Simulation summary

Task: estimate the rev-vdW-DF2 result for AlCl3 adsorbed on Al-terminated RuAl(100) precovered with 1.9 chd per nm² (1.61 nm² cell, chd: 1,3-cyclohexadiene).
Answer: shortest Al-Ru distance (adsorbate Al, surface Ru) 2.48 Å, shortest Al_ads–Al_surf distance 2.72 Å, shortest Cl-Al distance (adsorbate Cl, surface Al) 2.41 Å and r_max(Al–Cl), adsorbate-internal bonds 2.31 Å